Calculated properties

According to DFT-HSE06, V_O + 2 H near the a-SiO₂/a-InGaZnO₄ interface (z = 1.3 Å into amorphous InGaZnO₄, with z = 0 at interface 1) (remark: one site in one model; a lower structure may be missing; the passivant doesn't stay bonded at the defect; includes a wider rearrangement of the stack; an unsure charge correction; not checked against measurements) has an E_bind (>0 if bound) with respect to 2 separate H_i at 6.0 Å inside a-InGaZnO₄, E_F at the a-InGaZnO₄ valence-band maximum of -0.37 eV and an energy gained by binding 2 separate interstitial H atoms from 6.0 Å into a-InGaZnO₄ (positive if bound), E_F at the middle of the a-InGaZnO₄ band gap of -0.37 eV.